When a cluster of 4 Nb atoms on α-cristobalite SiO$_2$(101) with 4.9 surface F per nm² (unreacted with the surface) is calculated with HSE06+D3(BJ)//r2SCAN+rVV10 (remark: the same calculation in r2SCAN+rVV10 missed its lab check; rests on an intact structure that is metastable against reacting with the surface), the total energy difference, heaped or upright configuration minus flat-lying configuration is -0.19 eV.
We ran harmonic transition-state theory on r2SCAN+rVV10//rev-vdW-DF2 on the reaction Ir(hfac)(CO)2* → Ir(hfac)(CO)* + CO* on Ir(111) precovered with 1.2 hfac per nm² (1.61 nm² cell, hfac: hexafluoroacetylacetonate) (remark: the same calculation in rev-vdW-DF2 missed its lab check on clean surfaces' barriers; may be too fast, as any rise to the separated fragments isn't counted) and found that its log10 of the forward rate constant in s⁻¹ at 200 °C is 10.8, its log10 of the forward rate constant in s⁻¹ at 300 °C is 11.0, its log10 of the forward rate constant in s⁻¹ at 400 °C is 11.2 and its base-10 logarithm of the reaction probability per incident gas molecule at 300 °C, if not blocked by the layer is 0.0.
We ran LAK ΔSCF on r2SCAN geometries on an In atom (neighbours O at 2.09, 2.10, 2.11, 2.14, 2.19 and 2.63 Å; nearest metal In at 3.22 Å; 3.15 Å from the defect) at interstitial H (charge +1; as a hydroxyl; nearest metals Ga at 2.5 Å, In at 2.5 Å, In at 2.6 Å, In at 2.6 Å and In at 3.1 Å) in amorphous InGaO_x (In/Ga = 3/1) (remark: not checked against measurements; a learned potential made the glass; without the cell's charged background, about 0.2 eV higher per unit of positive charge) and found that its In 3d BE shift vs. mean In BE of the defect-free film is 0.04 eV.
When diffusion of the pair of substitutional Mn and a vacancy on Si sites along the coincidence interface of tetragonal MoSi2(110) with Ti-terminated TiN(111) (matched at 4:9 surface cells, rotated by 0.1°, TiN strained by 0.9% and 0.6%) is calculated with r2SCAN (remark: this method missed its lab check; an idealized interface), the E$_{seg}$ relative to the same defect in bulk MoSi$_2$ (negative = bound) is -1.22 eV.
We ran r2SCAN+rVV10 on rescaled r2SCAN geometries on S trapped at a vacancy of Zr in ZrSi2 (space group Cmcm) (S next to 2 Si and 5 Zr, host Si displaced off the lattice sites) (remark: not checked against measurements) and found that its E$_b$ of interstitial S to the vacancy (no ZPE, E$_b$ > 0 for attraction) is 2.43 eV and its trapping energy of interstitial sulfur at the vacancy (positive if trapping is favourable, including r2SCAN zero-point energy) is 2.43 eV.
When an ordered monolayer of the alkyne C20H38 (R-C≡CH → RCC* + ½ H2, R = octadecyl) on bare (111)-oriented nickel surface (3.85 molecules per nm², 1 per cell) is calculated with r2SCAN+rVV10 on rev-vdW-DF2 geometries (remark: not checked against measurements; uncertain by about 0.2 μB), the adsorbate-induced shift in the spin moment of the FM slab is -1.1 μB per molecule.
When the H$_3$PO$_4$-induced splitting of the Si–N bond in a water-solvated silicon nitride cluster (SiF$_3$-NH$_2$) (3 further explicit waters, etchant at 1 mol/L, associative path) is calculated with r2SCAN-D4/SMD//B3LYP-D4 (remark: this method missed its lab check), the relative free energy ΔG of the adduct IM1 at 25 °C (separated reactants taken as zero) is 6.7 kJ mol⁻¹.
When W on Ga's site with added H near the interface of amorphous Al2O3 on β-Ga2O3(-201) (0.3 Å into the β-Ga2O3 from interface 1) is calculated with HSE06 (remark: one site in one model; this method missed its lab check), the A$_{iso}$(183W) of the atom with the highest spin population, q = -1 is -110.9 MHz.